DFT results

bilayer with ZrS$_3$ on top of PtTeSe by r2SCAN+rVV10 with HSE06 band edges → electron barrier from the lower sheet into the upper -0.112 eV
bilayer with PtSeS on top of PdSe$_2$ by r2SCAN+rVV10 with HSE06 band edges (remark: this method failed a lab check: barrier for holes) → hole barrier from the lower sheet into the upper 0.585 eV
Ag(111) on Al-ended Ti3AlC2(0001) (312 MAX structure) by r2SCAN+rVV10 → work of separation 2.39 J/m², work of adhesion (at most twice the metal's surface energy) 2.39 J/m², contact angle 21.7 degrees, spacing 2.19 Å
P63/m Nb3Te4(10-10) on I-42d CuBSe2(101) by r2SCAN+rVV10 → shortest distance across 2.57 Å, interface dipole -0.761 eV
1L-GaSe/TaSe$_2$ by r2SCAN+rVV10 → unrelaxed work of separation 0.249 J/m², spacing 3.48 Å, work function of the contact 5.61 eV, change of vacuum level on adding the sheet -0.233 eV
ZrTe$_3$ (10$\bar{1}$) [P2$_1$/m] on a GaN (110) [F$\bar{4}$3m] substrate by r2SCAN+rVV10 (remark: this method failed a lab check: work of separation) → work of separation 0.671 J/m²
monoclinic Zn$_2$Sn$_2$As$_3$N (C2) by r2SCAN → magnetic moment 0.00 μB/atom
NbRu (101) [P4/mmm] on a GeSe (100) [Pnma] substrate by r2SCAN+rVV10 → shortest distance across 2.41 Å, interface dipole 0.376 eV
tetragonal TiNiAu (I4mm) by r2SCAN → volume 14.4 Å³/atom
junction between Ga$_{0.25}$Al$_{0.75}$As and Ga$_{0.75}$In$_{0.25}$As, pseudomorphic on AlAs(001) by HSE06 + SOC → electron barrier from the first layer into the second -0.508 eV, hole barrier from the first layer into the second -0.523 eV, theoretical first layer's gap 1.97 eV, theoretical second layer's gap 0.940 eV
Os (10$\bar{1}$1) [P6$_3$/mmc] on a GaP (110) [F$\bar{4}$3m] substrate by r2SCAN+rVV10 (remark: this method failed a lab check: work of separation) → work of separation 3.98 J/m²
Cd2AsBr (I-42d) by HSE06 with spin-orbit coupling where it matters, averaged at 300 K, over all directions → mean hole mass in HSE06 1.29 mₑ
MoS$_2$ (0001) [P6$_3$/mmc]/NdOCl (001) [P4/nmm] by r2SCAN+rVV10 with HSE06 band edges (remark: 4f levels left out) → valence offset (film less substrate) 2.15 eV, conduction offset (film less substrate) -2.34 eV
Li (111) [Im$\bar{3}$m] on a Ta$_3$AlC$_2$ (0001) [P6$_3$/mmc] substrate by r2SCAN+rVV10 → work of separation 2.39 J/m², shortest distance across 2.91 Å, contact potential -2.22 eV
Cs$_2$TeBr$_6$ (111) [Fm$\bar{3}$m] on a PbSe (111) [Fm$\bar{3}$m] substrate by r2SCAN+rVV10 → work of separation 0.219 J/m², shortest distance across 3.37 Å, interface dipole -0.0121 eV
P21/c La2SiO5(100) on Fm-3m CaO(100) by r2SCAN+rVV10 with HSE06 band edges → valence offset (film less substrate) -0.759 eV, conduction offset (film less substrate) 0.171 eV